First-principles data

La2HgO2S2 [C2/m] by the study of doping limits (r2SCAN, against HSE06's band edges) → p-type doping limit above the valence-band top 0.61 eV, n-type doping limit below the conduction-band bottom 0.929 eV